Computed values

orthorhombic Fe3IrP2 [Pmc2_1, No. 26]
functional: r2SCAN
ρ: 10.14 g cm⁻³
formation energy ΔE_cp relative to the most competing phases: 129 meV atom⁻¹
energy of cohesion: 4.95 eV per atom
density of states at the Fermi energy: 0.21 per eV per atom